First-principles data

| formula | symmetry | theory | lowest optical phonon at the zone centre (negative if imaginary) [cm⁻¹] |
|---|---|---|---|
| YScInN₃ | I4mm | DFT (PBEsol) | 99.87 |
| Ru2IrCo | I4/mmm | SevenNet-l3i5 (machine-learned potential) | 110.1 |
| NbSiC₂ | R3m | PET-OMAD-S (machine-learned potential) | 142.6 |
| PtPdSe₂S₂ | P2₁/c | DFT (LDA) | 10.98 |
| FeCo₄ | I4/mmm | DFT (PBEsol) | 118.6 |
| TaMoN2 | P3m1 | DFT (PBEsol) | 92.48 |
| WRuN | P4/nmm | PET-OMat-S (machine-learned potential) | 88.31 |
| In₄GaAs₂Sb₃ | Cm | SevenNet-0+D3(BJ) (machine-learned potential) | 38.33 |
| Hf₂ZrS₃Se₃ | Cm | PBE+D3(BJ) | 53.60 |
| InGaS₃ | Cm | PET-OMat-S (machine-learned potential) | 54.18 |
| Li₄AgCl₅ | I4/mmm | PET-MAD-S 1.6 (machine-learned potential) | 43.24 |
| ZnSiN2 | R3m | PET-MAD-S 1.6+D3(BJ) (machine-learned potential) | 180.9 |
| FeCoPt₂ | Pmmm | PET-OMat-S (machine-learned potential) | 96.03 |
| CoAuSi₂ | Pmn2₁ | PET-OMat-S (machine-learned potential) | 54.91 |
| Cu₄OS | P4̄3m | MACE-MPA-0 (machine-learned potential) | -36.85 |
| RhCo2 | Immm | DFT (PBEsol) | 169.6 |
| GaAl2As2Sb | P3m1 | DFT (PBEsol) | 46.36 |
| MgSn5O6 | Pm | MACE-MPA-0+D3(BJ) (machine-learned potential) | 52.00 |
| Zn6SeTe5 | C2 | Stillinger-Weber (force field) | 70.54 |
| CdSnSeTe | R3m | PET-MAD-S 1.6 (machine-learned potential) | 55.41 |
| Ti₂Pt₂AlAs | Pmn2₁ | PET-OMAD-S (machine-learned potential) | 63.29 |
| TiNbMo2 | Imm2 | DFT (LDA) | 177.0 |
| Zr₃RhCu₂ | Cmmm | PET-OMAD-S (machine-learned potential) | 33.84 |
| CsTlClI | P4mm | PET-OMat-S+D3(BJ) (machine-learned potential) | 17.74 |